| Compound | Case | Theory | Remark | Result |
|---|---|---|---|---|
| α-cristobalite SiO2(101) with 4.9 single silanols per nm² | reaction O-H* + SiMe3(NC4H8) → O-SiMe2(NC4H8)* + CH4 (first ligand exchange), 1.63 nm² cell | transition-state theory on rev-vdW-DF2//r2SCAN+rVV10 | r2SCAN+rVV10 missed its lab check on barriers | log10 k (s⁻¹) for barrier crossing from the adsorbed state, 100 °C -12.2; log10 k (s⁻¹) for barrier crossing from the adsorbed state, 200 °C -7.2; log10 k (s⁻¹) for barrier crossing from the adsorbed state, 300 °C -3.9; log10 k (s⁻¹) for barrier crossing from the adsorbed state, 400 °C -1.6 |
| wurtzite AlN with Zr on 6.25% of the cation sites and compensating vacancies on 2.08% of the cation sites | (0001) film at -3% biaxial strain, one quasi-random Al44Zr3N48 cell | r2SCAN+rVV10 | not checked against measurements | open-circuit LA velocity along c, v<sub>L</sub>^D 10.54 km s⁻¹ |